Task: estimate the GGA-PBEsol result for CrTiCN in Cm (+3% biaxial strain in the (001) plane).
Answer: volume 9.4 Å³/atom